Computed values

Crystal & Symmetry & Functional & Theoretical least direct gap [eV] \\
\hline
Be$_4$BN & #141 & r2SCAN & 1.22 \\
InBF4 & F-43m & HSE06 & 5.54 \\